First-principles data

crystal, space group, method, remark, result
TlNa2KBr3Cl, Pm, DFT-HSE06, -, ω_max(Γ) of the simulation cell 165.0 1/cm; ΔE_mix vs. P2/m KNa2TlCl4 and P2/m KNa2TlBr4 3.992 meV atom⁻¹
TlAgCs2Cl4F2, I4/mmm, DFT-PBEsol, -, ω_max(Γ) of the simulation cell 355.4 1/cm
GaIn2Ge3, Pm, DFT-PBEsol, doubtful: the differences between the cells may be largely numerical noise or rounding, ω_max(Γ) of the simulation cell 154.0 1/cm
ZrBa6Se5S3, Fmm2, DFT-r2SCAN, -, ω_max(Γ) of the simulation cell 256.7 1/cm; ΔE_mix vs. Fm-3m Ba6ZrS8 and Fm-3m Ba6ZrSe8 9.166 meV atom⁻¹
ScLa5O9, Cm, DFT-PBEsol, -, ω_max(Γ) of the simulation cell 598.5 1/cm
CuAu-type In0.5Ga0.5P, -, DFT-r2SCAN, -, ω_max(Γ) of the simulation cell 350.0 1/cm; ΔE_mix vs. F-43m InP and F-43m GaP 28.69 meV atom⁻¹
In2BaTe2Se2, C2, DFT-r2SCAN, -, ω_max(Γ) of the simulation cell 220.6 1/cm; ΔE_mix vs. I422 BaIn2Te4 and I422 BaIn2Se4 13.46 meV atom⁻¹
NaIrSe2, R-3m, DFT-r2SCAN, -, ω_max(Γ) of the simulation cell 217.2 1/cm
MoW3O12, P4, DFT-HSE06, -, ω_max(Γ) of the simulation cell 1103 1/cm
AlPd2Mg, P4/mmm, PET-OMat-S (machine-learned potential), -, ω_max(Γ) of the simulation cell 297.9 1/cm
RbPS2, Cc, Hartree-Fock, -, ω_max(Γ) of the simulation cell 599.7 1/cm
SrRu2P2, Fmmm, MACE-MPA-0 (machine-learned potential), -, ω_max(Γ) of the simulation cell 381.4 1/cm